hexagonal-diamond germanium, (10-10) facet, 3.5 Å slab, dangling bonds saturated with H by DFT-PBE (remark: doubtful: it includes the strain energy of another functional's geometry) => surface formation energy with respect to the bulk and H2 molecules 0.287 J m-2